Simulation summary

| compound | space group | functional | extraction voltage of the most weakly bound Na atom [V] | partial atomic volume of the most easily extracted sodium atom [Å^3] | E$_{bind}$ (least tightly bound Na atom) [eV] | change in total magnetization of the cell upon extraction of one sodium atom [μB] |
|---|---|---|---|---|---|---|
| Na4ThMo4O16 | I41/a | r²SCAN | 5.90 | -6.1 | 5.90 | 1 |